DFT results

polar Pca2₁ phase of HfO2 with 6.25 cat.% Sc and compensating vacancies on 1.56% of O sites, (001) film, +3% biaxial strain, one Hf30Sc2O63 SQS, lowest-barrier unconstrained switching path found, 32 f.u. / DFT-PBEsol (remark: not checked against measurements; the path passes a structure below both polar states; its saddle is one of uniform reversal) / switching barrier: 10.4 meV per formula unit
wurtzite GaN co-doped with Sr (25% of cation sites) and Si (25% of cation sites), σ = 0, Ga24Sr12Si12N48 SQS (one configuration), lowest path found for P reversal of 48 f.u., no constraint on the path / r²SCAN+rVV10 (remark: not checked against measurements; the saddle is unconfirmed) / switching barrier: 24.4 meV per formula unit
polar orthorhombic (Pca21) ZrO2 with Mg on 3.12% of the cation sites and Nb on 6.25% of the cation sites, stress-free, one quasi-random Zr29Nb2MgO64 cell, uniform polarization reversal through the tetragonal structure / HSE06 on r²SCAN+rVV10 geometries (remark: not checked against measurements) / switching barrier: 31.7 meV per formula unit
wurtzite Al0.67Sc0.33N with Zn on 4.17% of the cation sites and Hf on 4.17% of the cation sites, stress-free, one quasi-random Al28Sc16Hf2Zn2N48 cell, uniform polarization reversal through the layered hexagonal structure / DFT-r2SCAN (remark: not checked against measurements) / switching barrier: 69.8 meV per formula unit / energy of the reversed state relative to the start, with the dopants left in place: 8.0 meV per formula unit / spontaneous polarization (half the charge switched along c): 106.5 μC/cm²
La–Y co-doped polar o-phase HfO2 (Pca2_1) with La on 3.12% and Y on 3.12% of cation sites, compensated by vacancies on 1.56% of O sites, σ = 0, Hf30LaYO63 SQS (one configuration), lowest path found for P reversal of 32 f.u., no constraint on the path / r²SCAN+rVV10 (remark: not checked against measurements) / switching barrier: 47.8 meV per formula unit
wurtzite AlN co-doped with In (4.17% of cation sites) and La (4.17% of cation sites), stress-free, one Al44In2La2N48 SQS, homogeneous ferroelectric reversal along the path through the layered-hexagonal nonpolar reference / DFT-r2SCAN (remark: not checked against measurements) / switching barrier: 283.4 meV per formula unit / energy of the reversed state relative to the start, with the dopants left in place: 1.2 meV per formula unit / spontaneous polarization (half the charge switched along c): 129.5 μC/cm²
wurtzite GaN co-doped with Zn (8.33% of cation sites) and Sn (8.33% of cation sites), stress-free, one Ga40Zn4Sn4N48 SQS, homogeneous ferroelectric reversal along the path through the layered-hexagonal nonpolar reference / r²SCAN+rVV10 (remark: not checked against measurements) / switching barrier: 422.8 meV per formula unit / energy of the reversed state relative to the start, with the dopants left in place: 1.3 meV per formula unit / spontaneous polarization (half the charge switched along c): 130.7 μC/cm²
polar Pca2₁ phase of Hf0.5Zr0.5O2 with 12.5 cat.% Eu and compensating vacancies on 3.12% of O sites, σ = 0, Hf14Zr14Eu4O62 SQS (one configuration), lowest path found for P reversal of 32 f.u., no constraint on the path / DFT-PBEsol (remark: not checked against measurements) / switching barrier: 63.2 meV per formula unit
wurtzite GaN co-doped with Sr (4.17% of cation sites) and Ti (4.17% of cation sites), σ = 0, Ga44Sr2Ti2N48 SQS (one configuration), lowest path found for P reversal of 48 f.u., no constraint on the path / DFT-r2SCAN (remark: not checked against measurements) / switching barrier: 98.9 meV per formula unit
polar orthorhombic (Pca21) Hf0.5Zr0.5O2, (011) thin film, in-plane biaxial strain +3%, one Hf16Zr16O64 quasirandom supercell, homogeneous ferroelectric switching along the polar/spacer layer-exchange path / DFT (LDA) (remark: not checked against measurements; the band's highest image may be no saddle) / switching barrier: 51.1 meV per formula unit
wurtzite AlN co-doped with Zn (16.7% of cation sites) and Hf (16.7% of cation sites), (0001) film, +2% biaxial strain, one Al32Zn8Hf8N48 SQS, lowest-barrier unconstrained switching path found, 48 f.u. / DFT-r2SCAN (remark: not checked against measurements) / switching barrier: 63.1 meV per formula unit
wurtzite AlN co-doped with Sr (4.17% of cation sites) and Ge (4.17% of cation sites), stress-free, one Al44Sr2Ge2N48 SQS, homogeneous ferroelectric reversal along the path through the layered-hexagonal nonpolar reference / HSE06 on r²SCAN+rVV10 geometries (remark: not checked against measurements) / switching barrier: 279.7 meV per formula unit
(Mg, Hf)-codoped wurtzite AlN (12.5% and 12.5% of cation sites, respectively) with consecutive basal planes filled in turn by the dopants, zero stress, Al36Mg6Hf6N48 supercell, homogeneous polarization switching via the layered hexagonal phase / r²SCAN+rVV10 (remark: not checked against measurements) / switching barrier: 169.2 meV per formula unit / energy of the reversed state relative to the start, with the dopants left in place: 0.0 meV per formula unit / spontaneous polarization (half the charge switched along c): 127.5 μC/cm²
polar orthorhombic (Pca21) HfO2 with Sc on 6.25% of the cation sites and H on 3.12% of the anion sites, stress-free, one quasi-random Hf30Sc2O62H2 cell, uniform polarization reversal with oxygen crossing the cation planes, through Pbcm / HSE06 on r²SCAN+rVV10 geometries (remark: not checked against measurements) / switching barrier: 186.7 meV per formula unit
wurtzite GaN with Li on 4.17% of the cation sites and Ta on 4.17% of the cation sites, stress-free, one quasi-random Ga44Li2Ta2N48 cell, uniform polarization reversal through the layered hexagonal structure / HSE06 on r²SCAN+rVV10 geometries (remark: not checked against measurements) / switching barrier: 385.7 meV per formula unit
Hf0.25Zr0.75O2:Ti (Pca2₁, Ti on 3.12% of cation sites), stress-free, single Zr24Hf7TiO64 special quasirandom structure, collective polarization reversal through the nonpolar tetragonal intermediate / HSE06 on r²SCAN+rVV10 geometries (remark: not checked against measurements) / switching barrier: 43.1 meV per formula unit
Y/H co-substituted polar orthorhombic HfO2, Y at 3.12% of the cation sublattice and H at 1.56% of the anion sublattice, σ = 0, Hf31YO63H SQS (one configuration), lowest path found for P reversal of 32 f.u., no constraint on the path / DFT-r2SCAN (remark: not checked against measurements) / switching barrier: 65.8 meV per formula unit
AlN:P (wurtzite, 2.08% of anion sites substituted), zero stress, Al48PN47 supercell, lowest-energy unconstrained polarization switching path found for 48 formula units / DFT-PBEsol (remark: not checked against measurements) / switching barrier: 87.5 meV per formula unit
wurtzite GaN co-doped with Ca (8.33% of cation sites) and Si (8.33% of cation sites), Ga40Ca4Si4N48 SQS (one configuration), (0001) film strained biaxially by +2%, homogeneous +P to -P or reverse switching through the layered hexagonal structure / HSE06 on r²SCAN+rVV10 geometries (remark: not checked against measurements) / switching barrier: 458.6 meV per formula unit
wurtzite AlN with Zn on 8.33% of the cation sites and Hf on 8.33% of the cation sites, (0001) film at -2% biaxial strain, one quasi-random Al40Zn4Hf4N48 cell, uniform polarization reversal through the layered hexagonal structure / DFT (LDA) (remark: not checked against measurements) / switching barrier: 485.4 meV per formula unit / energy of the reversed state relative to the start, with the dopants left in place: 4.0 meV per formula unit / spontaneous polarization (half the charge switched along c): 138.0 μC/cm²
polar Pca2₁ phase of HfO2 with 6.25 cat.% Y and compensating vacancies on 1.56% of O sites, uniform cation-plane-crossing switching path through Pbcm (oxygen crosses), (001) film, ε_biax = -3%, one quasirandom Hf30Y2O63 cell / r²SCAN+rVV10 (remark: not checked against measurements) / switching barrier: 126.8 meV per formula unit / energy of the reversed state relative to the start, with the dopants left in place: 2.4 meV per formula unit / spontaneous polarization (half the charge switched along c): 66.4 μC/cm²
polar Pca2₁ phase of HfO2 with 6.25 cat.% Ca and compensating vacancies on 3.12% of O sites, (111) film, +2% biaxial strain, one Hf30Ca2O62 SQS, lowest-barrier unconstrained switching path found, 32 f.u. / DFT-PBEsol (remark: not checked against measurements; the path passes a structure below both polar states) / switching barrier: 19.7 meV per formula unit
Hf0.5Zr0.5O2 in the polar orthorhombic Pca2_1 structure with Mg replacing 3.12% of the cations and O vacancies on 1.56% (compensating) and 1.56% (uncompensated) of the O sites, zero stress, one Zr16Hf15MgO62 SQS supercell, coherent switching, oxygen moving across the cation planes, Pbcm pathway / DFT-r2SCAN (remark: not checked against measurements) / switching barrier: 153.6 meV per formula unit / energy of the reversed state relative to the start, with the dopants left in place: 7.0 meV per formula unit / spontaneous polarization (half the charge switched along c): 67.8 μC/cm²
HfO2:(Y,Ta) in the polar Pca2₁ phase, on 6.25% and 6.25% of cation sites respectively, uniform cation-plane-crossing switching path through Pbcm (oxygen crosses), (001) film, ε_biax = -2%, one quasirandom Hf28Y2Ta2O64 cell / r²SCAN+rVV10 (remark: not checked against measurements) / switching barrier: 141.4 meV per formula unit / energy of the reversed state relative to the start, with the dopants left in place: 0.2 meV per formula unit / spontaneous polarization (half the charge switched along c): 66.9 μC/cm²